Computed values

Task: estimate the harmonic transition-state theory on rev-vdW-DF2 result for the reaction RhCp(CO)* → Rh(CO)* + (Cp)* on Rh(100) (remark: this method missed its lab check on barriers).
Answer: 300 °C reverse rate constant per site at unit coverages, log10(k/s⁻¹) 5.1

Q: What does harmonic transition-state theory on r2SCAN+rVV10//rev-vdW-DF2 give for the reaction Ru(C2H5)Cp(CO)2* + O* → Ru(C2H4)Cp(CO)2* + OH* on Ru(10-11) (remark: the same calculation in rev-vdW-DF2 missed its lab check on barriers; a ligand is bound by another atom than usual; an adsorbate's ring lies on the surface, and has nearly left its metal; the barrier may be far too high, as the path may not begin at the reactant's lowest pose; only an estimate, as no saddle converged; further bonds break past the saddle)?
A: The 300 °C reverse rate constant per site at unit coverages, log10(k/s⁻¹) is -8.4.